rock salt CaSe (Fm-3m) by the study of doping limits (r²SCAN+rVV10, against HSE06's band edges) -> VBM-referenced Fermi energy at the hole-doping limit -0.64 eV, depth of the n-type pinning level below the bottom of the conduction band -1.29 eV
TaW<sub>8</sub>Pt (P4/nmm) by r2SCAN -> enthalpy of formation -0.12 eV/atom
Y<sub>2</sub>Zr<sub>4</sub>O<sub>11</sub> (Cm) by HSE06 -> computed energy gap 5.62 eV
Li<sub>3</sub>AgZn<sub>2</sub>Ge<sub>2</sub>O<sub>8</sub> (P222) by HSE06 -> computed min. direct gap 3.21 eV, computed energy gap including spin-orbit interaction 2.82 eV
ZnTi<sub>4</sub>N<sub>3</sub> (P6<sub>3</sub>/mmc) by r2SCAN -> enthalpy of formation -1.55 eV/atom
BaGa2ZrO6 (P-1) by r2SCAN -> V/N 14.8 A^3/atom
ordered Na<sub>0.4</sub>Li<sub>1.6</sub>O (P4/nmm) by r2SCAN -> V/N 8.7 A^3/atom
Nb<sub>4</sub>O<sub>5</sub> (I4/m), (110) slab by r2SCAN (remark: perhaps lowered by a distortion) -> surface formation energy 0.82 J/m²
BiScO3 (Pnma), (010) surface by r2SCAN -> IP 5.49 eV
ThTe<sub>2</sub> (P-3m1) by r²SCAN+rVV10 -> crystal density 6.74 g/cm3, decomposition energy ΔE<sub>d</sub> (compound minus competing phases) 79 meV/atom, cohesive energy E<sub>c</sub> 5.13 eV/atom
In<sub>15</sub>IrO<sub>24</sub> (C2) by HSE06 -> V/N 12.9 A^3/atom
ordered CuSe<sub>0.5</sub>S<sub>0.5</sub> (Pna2<sub>1</sub>), (110) slab by r2SCAN -> surface formation energy 0.46 J/m²
LaBiGa<sub>2</sub>O<sub>6</sub> (Cmc2<sub>1</sub>) by r2SCAN -> magnetic moment per atom 0.00 μB/atom
ordered CoSe<sub>0.5</sub>S<sub>1.5</sub> (P2<sub>1</sub>2<sub>1</sub>2<sub>1</sub>) by r2SCAN -> enthalpy of formation -0.39 eV/atom
β-MoB2 (R-3m), (10-14) surface, slab: large by r2SCAN -> meta-GGA (r2SCAN) adsorption energy for *H -0.90 eV, meta-GGA (r2SCAN) adsorption energy for *S -2.07 eV, r2SCAN adsorption energy of H relative to that of S 1.18 eV
brizziite (NaSbO<sub>3</sub>) by r²SCAN+rVV10 -> magnetic moment per atom 0.00 μB/atom